Simulation summary

Formula, Space group, Case, Functional, Remark, Result
monoclinic zirconia, -, "nitrogen at the oxygen position paired with carbon at the oxygen position, charge +1, at a 3-fold site of O, C1 symmetry, local vibrational mode: the only one, mainly a stretch of N-C", PBEsol at r2SCAN's lattice, "its lab check passed, but had no case like this", harmonic wavenumber 1498 1/cm
hydroxylated (1̄11) surface of monoclinic HfO₂ with 2.3 terminal OH/nm² and 2.3 bridging OH/nm², -, "band of the bend of OH bonded to Hf and In (the higher in wavenumber of 2 such; one mode per cell) at the reacting site after the step O-H* + InMe3 → O-InMe2* + CH4, in-plane cell area of 1.3 nm²", r2SCAN+rVV10, such values missed their lab check in r2SCAN+rVV10; noisy force constants; the product may have lower forms, harmonic wavenumber 944 1/cm; ω_harm (D in place of H) 707 1/cm
OH-terminated amorphous SiO₂ (4.1 OH nm⁻²), -, "band of the twist of CH2 bonded to C and N (mixed with the rock of CH3 bonded to C; the lower in wavenumber of 2 such; one mode per cell) at the reacting site before the step (O)2Hf(NEtMe)2* + H2O → (O)2Hf(NEtMe)(OH)* + HNEtMe (earlier: Hf(NEtMe)4 binds at O-H and loses NEtMe as HNEtMe, then the grafted group loses NEtMe as HNEtMe to another O-H), in-plane cell area of 1.5 nm²", DFT (PBEsol), "such values missed their lab check in r2SCAN+rVV10; one small patch, and a learned potential made the glass", harmonic wavenumber 1226 1/cm
bare Mo(110) surface, -, "band of the C-O stretch of O bonded to C and two Mo (the higher in wavenumber of 2 such; one mode per cell) at the reacting site after the step CoCp(CO)2 → Co(C5H5)(CO)* + CO*, in-plane cell area of 1.1 nm²", r2SCAN+rVV10, such values missed their lab check in r2SCAN+rVV10; the product may have lower forms, harmonic wavenumber 1370 1/cm; ω_harm (D in place of H) 1370 1/cm
bare Ru(0001) surface, -, "band of the bend of CH bonded to two C and Ru (mixed with the C-C stretch of CH bonded to two C and Ru; the highest in wavenumber of 6 such; 2 modes per cell) at the reacting site after the step RuCp2 → C10H9Ru* + H* (RuCp2 dissociates at a C-H bond of a ring), in-plane cell area of 1.0 nm²", r2SCAN+rVV10, such values missed their lab check in r2SCAN+rVV10; the product may have lower forms, intensity-weighted ⟨ν̃_harm⟩ 1434 1/cm; ω_harm (D in place of H) 1317 1/cm
"Y₂O₃(111) (bixbyite, hydroxylated, 3.1 bridging OH/nm²)", -, "band of the bend of OH bonded to three Y (the higher in wavenumber of 2 such; 2 modes per cell) at the reacting site before the step O-H* + MoO2Cl2 → O-MoO2Cl* + HCl, in-plane cell area of 1.9 nm²", rev-vdW-DF2, such values missed their lab check in r2SCAN+rVV10, intensity-weighted ⟨ν̃_harm⟩ 561 1/cm
amorphous Si₃N₄ with surface NH₂ (4.3 nm⁻²) and NH (4.3 nm⁻²), -, "band of the bend of NH bonded to Hf and Si (mixed with the Si-N stretch of NH bonded to Hf and Si; Hf-N stretch of NH bonded to Hf and Si; one mode per cell) at the reacting site after the step N-H* + HfCl4 → N-HfCl3* + HCl, in-plane cell area of 1.2 nm²", DFT (PBEsol), "such values missed their lab check in r2SCAN+rVV10; one small patch, and a learned potential made the glass; the product may have lower forms", harmonic wavenumber 910 1/cm
bare Ir(111) surface, -, "band of the symmetric N-C stretch of CH3 bonded to N (4 modes per cell) at the reacting site after the step Ti(NMe2)4 → Ti(NMe2)3* + NMe2*, in-plane cell area of 1.0 nm²", rev-vdW-DF2, such values missed their lab check in r2SCAN+rVV10; the product may have lower forms, intensity-weighted ⟨ν̃_harm⟩ 927 1/cm
4H-SiC, P63mc, "Mg on Si's site next to P on C's site, 4H polytype, charge 0, Cs but nearly C3v symmetry, local vibrational mode: the 2nd highest of 4, in a phonon gap", RPBE at r2SCAN's lattice, "its lab check passed, but had no case like this", harmonic wavenumber 701 1/cm
2H-molybdenum disulfide, #194, "titanium at the molybdenum position paired with oxygen at the sulfur position, 2H polytype, at the measured lattice, charge 0, Cs symmetry, local vibrational mode: the highest of 4", DFT (PBEsol), -, harmonic wavenumber 549 1/cm
OH-terminated amorphous InGaZnO₄ (6.9 OH nm⁻²), -, "band of the O-H stretch of weakly hydrogen-bonded OH bonded to Ga and In (one mode per cell) at the reacting site before the step O-Si(SiCl3)Cl2* + H2O → O-Si(SiCl3)Cl(OH)* + HCl (earlier: Si2Cl6 binds at O-H and loses Cl as HCl; SiCl3 = trichlorosilyl), in-plane cell area of 1.2 nm²", r2SCAN+rVV10, "such values missed their lab check in r2SCAN+rVV10; one small patch, and a learned potential made the glass", harmonic wavenumber 3711 1/cm; ω_harm (D in place of H) 2701 1/cm
alpha-gallium nitride, -, "vacancy on the gallium sublattice paired with sulfur at the nitrogen position, charge +1, C3v symmetry, local vibrational mode: the only one, 2-fold degenerate, in a phonon gap", DFT (r2SCAN), "its lab check passed, but had no case like this; the ground state's spin is unsure", harmonic wavenumber 356 1/cm
bare Ta(110) surface, -, "band of the bend of CH bonded to two C and two Ta (mixed with the skeletal bend at CH bonded to two C and two Ta; the 8th highest in wavenumber of 9 such; one mode per cell) at the reacting site after the step RuCp2 → Ru(C5H5)* + C5H5*, in-plane cell area of 1.2 nm²", DFT (PBEsol), such values missed their lab check in r2SCAN+rVV10; the product may have lower forms, harmonic wavenumber 743 1/cm
"bare Si(100), with buckled dimers (p(2×2))", -, "band of the rock of CH3 bonded to Si (mixed with the antisymmetric Si-C stretch of CH3 bonded to Si; the 3rd highest in wavenumber of 3 such; 2 modes per cell) at the reacting site after the step SiMe3Cl → SiMe3* + Cl*, 1.2 nm² cell", r2SCAN+rVV10, the product may have lower forms, intensity-weighted ⟨ν̃_harm⟩ 699 1/cm; ω_harm (D in place of H) 545 1/cm
hexagonal La2O3, P-3m1, "Al on La's site next to a vacancy of O, charge -1, at a 4-fold site of O, C1 but nearly Cs symmetry, local vibrational mode: the highest of 2", PBEsol at r2SCAN's lattice, "its lab check passed, but had no case like this", harmonic wavenumber 553 1/cm
cubic Sc2O3, Ia-3, "N on O's site, charge +4, C1 symmetry, local vibrational mode: the 2nd highest of 2, an asymmetric O-N-O stretch", RPBE at r2SCAN's lattice, "its lab check passed, but had no case like this", harmonic wavenumber 922 1/cm